DFT results

Formula & Space group & System & Functional & Remark & Result \\
\hline
Hf5Fe2Au & I4/mcm & Nb substituting for Hf (14-fold site), 1 in 20 & GAM & doubtful: it includes the strain energy of another functional's geometry & substitution energy 0.56 eV \\
TiMoSn & I4/mmm & (1 1 0) facet, 6.7 Å film & SevenNet-0 (machine-learned potential) & - & surface energy 1.36 J/m² \\